r²SCAN+rVV10 run on hydroxylated hexagonal La2O3(0001), with 10.0 OH per nm², reaction O-H* + HfCp(NMe2)3 → O-Hf(C5H5)(NMe2)2* + HNMe2 (first ligand exchange), 1.20 nm² cell finished: length of the newly formed Hf–O bond in the product = 1.92 Å